When the complex formed by the H interstitial and N on the O site (H_i–N_O) in monoclinic hafnium oxide (O site type: 3 × Hf at mean 2.08 Å, spin polarization 1 μB at q = +1 and 0 μB at q = 0) is calculated with r²SCAN (remark: one charge is never the lowest (negative U); such energies were too low in their lab check), the classical (Franck-Condon) emission energy for radiative electron capture at charge +1 is 2.81 eV.